Simulation summary

InGaSbBi [R3m]
functional: PBEsol
remark: doubtful
formation enthalpy: 0.04 eV per atom

PdTe2 [No. 164]
functional: r2SCAN
remark: doubtful: it includes the strain energy of another functional's geometry
formation enthalpy: -0.33 eV per atom
measured: formation enthalpy -75.75 kJ/mol (298.15 K, solution calorimetry)

Ge7Si3 [No. 8]
functional: PBEsol
lattice constant a: 6.843 Å
length of lattice vector b: 19.77 Å
length of lattice vector c: 3.954 Å

SnGeSb4Se8, arsenic-for-selenium substitution (site 4 of 8) in a sheet, doped with 12.5% arsenic
functional: LAK
remark: doubtful
vacuum work function: 5.40 eV

Zr2S3Se [P-3m1], neutral S vacancy (site 2 of 3), 36-atom cell
functional: PBE+D3(BJ)
remark: doubtful: the moment doesn't fit the electron count, so bands are partly filled on this k-mesh
total spin moment per cell: 1.492 Bohr magnetons
maximum site-projected spin moment: 0.278 Bohr magnetons

Mg3Sn [No. 65]
functional: PBEsol
calculated bandgap energy: 0.00 eV

TiWCN [No. 156]
functional: PBEsol
lattice constant a: 2.887 Å
length of lattice vector c: 5.556 Å

AuAg3Cu8Sn4 [No. 8]
functional: r2SCAN
lattice constant a: 11.36 Å
length of lattice vector b: 8.874 Å
length of lattice vector c: 5.681 Å

(110)-oriented ScInN2 surface [No. 123], slab thickness = 4.5 Å
functional: PBEsol
IP: 3.84 eV

(010)-oriented MgSiP2 surface [No. 33], slab thickness = 8.1 Å
functional: r2SCAN+rVV10
remark: doubtful: it includes the strain energy of another functional's geometry
E_surf: 0.88 J/m²

Al4HfZrC5 [No. 160]
functional: PBEsol
density of states within about 0.4 eV of the Fermi energy: 0.167 states/eV per atom

CrSiTe3 [No. 148], nanosheet, 2 monolayers
functional: HSE06
remark: doubtful: the step to a band edge, which was taken from another method's bands, may not hold here
CBM depth below vacuum: 4.29 eV